Simulation summary

CHGNet 0.3.0 (machine-learned potential) run on AlMgB4 in P6/mmm, superlattice with 2/2 periodicity finished: volume per atom = 9.0 Å^3/atom
HSE06 run on MgHfNbC in P2/m, 1 + 1 superlattice finished: volume per atom = 16.9 Å^3/atom
r2SCAN run on BiSc2Sb in P3m1, superlattice with 4/4 periodicity finished: volume per atom = 26.6 Å^3/atom
PBEsol run on AgCoWTi in Pm finished: volume per atom = 14.6 Å^3/atom